Computed values

At the PBE+D3(BJ) level, the (101) surface of Ga2ZnS4 (space group I-42m) (9.3 Å film) shows an electron affinity of 3.8 eV.
At the HSE06@PBE level, a sheet of ordered GaSe0.875S0.125 (space group Cm) (2 layers) (remark: doubtful) shows an electron affinity of 3.6 eV.
According to DFT-LDA, a sheet of ordered Sn0.375Ge0.625S0.375Se0.625 (space group Pm) (1 layer) (remark: doubtful) has an electron affinity of 4.2 eV.
According to AM05, the (11-20) surface of Ge3SSeTe (space group P3m1) (5.9 Å film) has an electron affinity of 4.1 eV.
According to DFT (PBEsol), the (001) surface of TaLuO4 (space group P2/c) (7.9 Å film) has an electron affinity of 3.2 eV.
According to rSCAN, the (110) surface of cubic InN (14.3 Å film) has an electron affinity of 5.0 eV. Experiment gives InN (P63mc) an electron affinity of 5.8 eV (approximate value).
According to PBE+D3(BJ), the (10-10) surface of Cd3Se2Te (space group P63mc) (7.6 Å film) has an electron affinity of 4.2 eV.
At the rVV10 level, a sheet of GaTiCl6 (space group R3) (2 layers) shows an electron affinity of 5.4 eV.
At the DFT (PBE) level, a sheet of Sb2S3 shows an electron affinity of 4.3 eV.
At the DFT (PBEsol) level, the (11-20) surface of ordered Ga0.5Al0.5P0.5As0.5 (space group P3m1) (9.8 Å film) shows an electron affinity of 4.0 eV.
According to RPBE, the (10-11) surface of corundum-type In2O3 (space group R-3c) (9.2 Å film) has an electron affinity of 5.5 eV. When In2O3 (Ia-3) is measured, the electron affinity is 4.45 eV.
At the DFT (PBE) level, the (100) surface of AlGaS3 (space group C2/m) (15.1 Å film) shows an electron affinity of 4.7 eV.
According to DFT (PBE), the (11-20) surface of ordered In0.5Ga0.5Sb (space group P3m1) (8.9 Å film) has an electron affinity of 3.8 eV.
According to DFT-LDA, a sheet of HfO2 has an electron affinity of 3.5 eV.
According to r2SCAN+D3(BJ), a sheet of Au2SO4 (space group Fddd) (2 layers) has an electron affinity of 4.1 eV.
At the DFT (PBE) level, the (100) surface of SiGe (space group Pmma) (4.0 Å film, hydrogen-capped) shows an electron affinity of 2.9 eV.
At the DFT (PBEsol) level, the (11-20) surface of ordered Zn0.5Cd0.5Se (space group R3m) (4.1 Å film) shows an electron affinity of 3.7 eV.
At the RPBE level, the (001) surface of GeSiN2O (space group P21) (9.7 Å film) shows an electron affinity of 3.7 eV.
According to DFT-LDA, the (010) surface of ScGaN2 (space group Pmmn) (6.7 Å film) has an electron affinity of 3.1 eV.
At the PBE+D3 level, the (11-20) surface of ordered Cd0.5Zn0.5Se0.5Te0.5 (space group R3m) (8.8 Å film) shows an electron affinity of 3.9 eV.
According to DFT (PBE), a (010) film of LiBC5 (about 12 Å thick ({10-10} on the underlying hexagonal axes)) has an electron affinity of 5.0 eV.
According to LDA+U, a sheet of H2CrO2 (space group Cmc21) (1 layer) (remark: not the ground state) has an electron affinity of 2.3 eV.
According to PBE+D3(BJ), the (11-20) surface of ordered Ga0.5Al0.5P (space group P3m1) (5.7 Å film) has an electron affinity of 4.5 eV.
At the DFT (PBE) level, the (001) surface of Rb5H4Cl (space group I4/mmm) (6.2 Å film) shows an electron affinity of 0.8 eV.
At the DFT (PBE) level, the (10-10) surface of CaLiAs (space group P-62m) (12.4 Å film) shows an electron affinity of 2.1 eV.
At the PBE+D3(BJ) level, a sheet of SnPb3O4 (space group Pm) (1 layer) (remark: doubtful) shows an electron affinity of 2.6 eV.
According to PBE+rVV10L, the (100) surface of scrutinyite-type SnO2 (9.6 Å film) has an electron affinity of 6.9 eV. Experiment gives SnO2 (P42/mnm) an electron affinity of 4.8 eV.
According to revTPSS, the (110) surface of NbP (space group I41md) (8.2 Å film) has an electron affinity of 3.9 eV.
At the DFT (PBEsol) level, the S_Se^× defect in a sheet of WSSe (36-atom cell) (remark: doubtful) shows an electron affinity of 4.0 eV.
At the PBE+D3 level, the (11-20) surface of ordered Mg0.5Zn0.5O (space group P3m1) (9.9 Å film) shows an electron affinity of 3.4 eV.
According to DFT (PBE), a sheet of WMoS4 (space group Cm) (2 layers) (remark: doubtful) has an electron affinity of 4.1 eV.
According to DFT (PBEsol), the (110) surface of PtNa2H6 (space group Fm-3m) (10.2 Å film) has an electron affinity of 2.6 eV.